First-principles data

Formula; Symmetry; Case; Theory; Remark; Result
GaN(0001) with adsorbed H; -; "reaction N2H4(g) + H* → N2H3* + H2(g) (exchange with a surface group; the molecule's H atom bonds to the surface group's H atom, and the rest of the molecule stays on the surface) at a surface Ga atom, 3/4 ML H, 1.05 nm² supercell"; RPBE//r²SCAN+rVV10; not checked against measurements; "Ea from an intermediate 1.52 eV; TS energy vs. separated reactants 0.33 eV; reverse activation energy from an intermediate 1.07 eV"
loss of one F atom from adsorbed SiF₂CH₃ to the surface, forming SiFCH₃* and F*, on Si-terminated WSi₂(112) in the tetragonal phase; -; -; harmonic transition-state theory on rev-vdW-DF2; "this method missed its lab check on barriers; the surface itself rearranges; the barrier may be far too high, as the top wasn't joined to the reactant; no saddle, as the path falls straight to the products"; "log10(k1/s⁻¹), forward step, T = 200 °C 8.1; log10(k1/s⁻¹), forward step, T = 300 °C 8.8; log10(k1/s⁻¹), forward step, T = 400 °C 9.3; 300 °C reverse rate constant per site at unit coverages, log10(k/s⁻¹) 7.5"
gaseous Mo(MeCp); -; name: (methylcyclopentadienyl)molybdenum; ωB97M-V//ωB97X-D3(BJ); -; adiabatic electron affinity (EA_a) 0.94 eV
m-ZrO₂; -; O vacancy complexed with a Ti atom occupying a Zr lattice site (VO–TiZr), charge +1, spin 1/2, on the O site with 3 Zr at a mean 2.09 Å, about C1 symmetry, nucleus: O with 2 Zr at 2.00 to 2.12 Å and 1 Ti at 2.11 Å, 2.11 Å from the atom with the most spin; DD-PBE0 on HSE06 geometries; the sign means little, as η is near 1; CQ(¹⁷O) 1.77 MHz
Mo; Im3̄m, #229; Zn randomly substituted for Mo, c = 6.0/100 per lattice site, no phonons, direction-averaged; LDA + Kubo-Greenwood on PBEsol geometries; -; "ρ_res 36.2 uOhm cm; residual resistivity per unit defect concentration 6.0 μΩ cm per % of sites"
amorphous multicomponent oxide with In, Ga and Zn cations in a mole ratio of 4:2:3; -; "O atom (neighbours Ga at 1.90 Å (which has 4 O), Zn at 2.06 Å (4 O), In at 2.10 Å (4 O), In at 2.29 Å (5 O); 2.2 Å from the defect) at an O vacancy (charge +2; the missing O was bonded to 2 In, 1 Ga and 1 Zn; nearest metals In at 2.1 Å, Zn at 2.3 Å, Ga at 2.5 Å, In at 2.7 Å and In at 3.4 Å), 1 eV broadening applied, energy calibrant: measured ZnO peak"; r²SCAN with a full core hole; "not checked against measurements; a learned potential made the glass"; "O K-edge absorption cross section at the 1st of 4 peaks 0.92 Mb; O K-edge XANES peak height (absolute cross section, 2nd of 4 peaks) 0.89 Mb; peak absorption cross section σ_peak at the oxygen K edge (3rd peak out of 4) 0.69 Mb; O K-edge XAS intensity at the top of peak 4 of 4 (as a cross section) 0.47 Mb"
Ni; Fm3̄m, #225; tensile axis ∥ [100], all other σij = 0; r²SCAN; past the first instability in PBEsol; "true stress at 15% tensile strain 28.4 GPa; true stress at 17.5% tensile strain 31.8 GPa; true stress at 20% tensile strain 34.5 GPa; true stress at 22.5% tensile strain 36.5 GPa; true stress at 25% tensile strain 38.0 GPa; true stress at 27.5% tensile strain 39.0 GPa"
substrate-free Hf₀.₅Zr₀.₅O₂ film 6 cation layers thick, cut parallel to the (101) plane of the tetragonal P42/nmc crystal; -; indexed on a 3.6 × 3.6 × 5.2 Å cell, Hf and Zr in alternate planes, with 2 H2O taken up on each face, doped with 1 Sr for Hf and 1 O vacancy per 45 Å² cell, dopants in the middle layers; one-shot HSE06 on r²SCAN+rVV10 orbitals and geometries; not checked against measurements; dopant solution energy (rocksalt SrO consumed, monoclinic HfO₂ formed) -0.141 eV per Sr
beta-Ga2O3; C2/m; vacancy of Ga next to interstitial H, on the Ga site with 4 O neighbours at a mean 1.84 Å, net spin 2 μB at charge 0 and 1 μB at charge -1, in a metastable form at charge 0; r²SCAN + one-dimensional multiphonon theory with HSE06 coupling; "one charge is never the lowest (negative U); the spin is unsure; from an extrapolated curve; other routes probably dominate; such values missed their lab check badly, and real capture can be far faster"; direct multiphonon electron capture cross-section at 300 K, charge state 0 1.6e-24 cm²
IrAl₃; P6₃/mmc, #194; cleavage fracture on (0001) planes, isotypic with Na₃As, step-containing separation plane, surface cell 8.53 Å × 8.53 Å, γ = 60°; RPBE on rescaled r²SCAN geometries; "not checked against measurements; may depend on the slab's thickness"; Griffith work of fracture after relaxation (both fracture surfaces together, lowest-energy structure identified by r2SCAN) 2.24 J m-2
aqueous H₂O₂/NH₃ oxidation of the edge Si(OH)F-Si bond on an H-terminated Si10 cage representing Si(100); -; 3 additional explicit water molecules, 1 M preassociated etchant, stepwise oxidation; B3LYP-D4/C-PCM; "this method missed its lab check; a lower path may exist"; G(top) − G(bottom) at 25 °C for the two points that set the ωB97M-V barrier 46.8 kJ mol⁻¹
the reaction RhO(CH2CHCHCH2)* → RhO* + CH2CHCHCH2* on Rh(100); -; -; harmonic transition-state theory on optB88-vdW//rev-vdW-DF2; the same calculation in rev-vdW-DF2 missed its lab check on barriers; "log10(k1/s⁻¹), forward step, T = 200 °C 8.6; log10(k1/s⁻¹), forward step, T = 300 °C 9.3; log10(k1/s⁻¹), forward step, T = 400 °C 9.8; 300 °C reverse rate constant per site at unit coverages, log10(k/s⁻¹) 8.8"
hydroxylated α-Al₂O₃(0001) surface with 15.3 bridging OH groups per nm²; -; "C atom (in a molecule with no bond to the surface; bonded to 3 C and Ru; one of 2 alike) of intact adsorbed Ru(EtCp)2, surface concentration Γ = 0.73 nm⁻²"; r²SCAN ΔSCF on r²SCAN+rVV10 geometries; its lab check passed, but had no case like this; BE(C 1s) relative to E_vac of the surface prior to adsorption (single-line experimental calibration) 289.11 eV
aqueous SiF₃-SiH₃ + H₃O⁺ reaction (acid hydrolysis of the Si–Si bond in a cluster model of silicon); -; 1 M etchant, 3 more waters treated explicitly, associative channel; LC-ωPBE-D3(BJ)/SMD//B3LYP-D4; "this method missed its lab check; probably too high, as the hydronium must stay beside the bond"; "G(reactant complex) − G(separated reactants) at 25 °C 41.3 kJ mol⁻¹; Gibbs free energy of the first transition state (Si-O bond formation and H transfer) relative to the separated reactants at 25 °C 102.8 kJ mol⁻¹; G(adduct intermediate) − G(separated reactants) at 25 °C 65.8 kJ mol⁻¹; ΔG‡ measured from the separated reactants at 25 °C (TS2: Si–Si scission and H transfer) 184.6 kJ mol⁻¹; Gibbs free energy change from the separated reactants to the product complex at 25 °C -49.3 kJ mol⁻¹"
adsorbed CH₂CH₂OH on Me-amd-precovered (2.5 nm⁻²) Ir(111); -; 1.61 nm² cell, Me-amd: N,N'-dimethylacetamidinate; RPBE//rev-vdW-DF2; the same calculation in rev-vdW-DF2 missed its lab check on clean surfaces; ΔEf (vs. CH₄(g), H₂O(g), H₂(g)) 3.25 eV
zb-Al₀.₆₇Sc₀.₃₃N with 2.08% As on the anion sublattice; -; zero pressure, one Al₃₂Sc₁₆N₄₇As SQS; LDA; not checked against measurements; total energy difference with respect to the wurtzite phase 106.2 meV per formula unit
InAl₃P₄; P4̄3m, #215; Ta in an interstitial position (Taᵢ), atomically ordered alloy; DD-RSH-CAM; "a lower state may be missing; this method missed its lab check on levels"; emission linewidth at 300 K for hole capture by the +1 charge state 0.23 eV
MgO; Fm-3m; Li on Mg's site next to N on O's site, charge 0, spin 1, about C2v symmetry; HSE06; "such values missed their lab check; not corrected for spin contamination; values under 150 MHz may be the supercell's"; "electron spin dipole-dipole part of the fine-structure parameter D 40127 MHz; magnitude of the transverse zero-field splitting from dipolar spin-spin coupling alone 139 MHz"
the gas-phase protolysis Nb(NH2)F4 + NH3 → Nb(NH2)2F3 + HF; -; -; ωB97X-D3(BJ); -; "r(Nb–N) for the bond formed in the first product 1.96 Å; Mayer bond order (MBO) of the newly formed Nb–N bond in the first product 1.10; Hirshfeld charge of Nb in the first product 1.02 e; new H–F bond length in the second product 0.93 Å; Mayer's bond order for the new hydrogen-fluorine bond in the second-listed product 0.97"
interstitial H in amorphous In2O3 (in cells of 150 atoms); -; charge state +1, H forms a hydroxyl on an O with three In neighbours (2.17, 2.32, 2.35 Å), nearest other O 2.11 Å from H; r²SCAN; "a learned potential made the glass; this method's wavenumbers just missed their lab check"; "O-H stretching vibration wavenumber without anharmonic correction 3658 cm-1; oxygen–hydrogen bond length 0.968 Å; q_Bader(H) 0.57 e"
decomposition of MoO₂Br₂* to MoO₂Br* + Br* over silicon-terminated tetragonal MoSi₂(112) with preadsorbed iodine (5.6 atoms/nm²); -; surface cell area 1.24 nm²; harmonic transition-state theory on RPBE//rev-vdW-DF2; "the surface itself rearranges; the layer rearranges into a higher form than its reference, and a lower one may exist; the search may have missed a lower arrangement of the layer; may be too fast, as any rise to the separated fragments isn't counted"; log10 of the reactive sticking probability at 300 °C, assuming no blocking by the layer -21.8
AlClI₂ adsorbed on the Al-terminated NiAl(100) surface; -; -; rev-vdW-DF2; "this method missed its lab check on binding energies; some starts fell apart, so it may be short-lived"; "Gibbs adsorption energy within the harmonic approximation at 200 °C and 10 Pa -1.71 eV; Gibbs adsorption energy within the harmonic approximation at 300 °C and 10 Pa -1.44 eV; Gibbs adsorption energy within the harmonic approximation at 400 °C and 10 Pa -1.18 eV"
PtAl₂; Fm3̄m, #225; one Ar atom captured by the Al monovacancy; PBEsol on rescaled r²SCAN geometries; "not checked against measurements; the lowest interstitial has a host atom off its site, which may take a high barrier to reach; in the undisturbed crystal it would dissolve less, bind to vacancies much more strongly and perhaps move faster"; "log₁₀(N_vac/N_host) for a trapped Ar fraction of 0.5 at T = 100 °C -16.3; log₁₀(N_vac/N_host) for a trapped Ar fraction of 0.5 at T = 400 °C -8.7; log₁₀(N_vac/N_host) for a trapped Ar fraction of 0.5 at T = 800 °C -5.2"
Si(CH₃)₃(N(CH₃)₂) + GeH₄ → SiH(CH₃)₂(N(CH₃)₂) + GeH₃CH₃ (gas phase, ligand exchange); -; -; r²SCAN-D4//ωB97X-D3(BJ); not checked against measurements; ΔH‡ (298 K, singlet path, vs. separated reactants) 302.5 kJ mol⁻¹